{"compound": "Be1 Cd1 P4 Sn2 (1 0 1) surface", "space_group": "No. 82", "system": "outermost layer a half layer of Cd, subsurface P, from the bulk band edges", "method": "HSE06 hybrid DFT", "electron affinity [eV]": 3.6}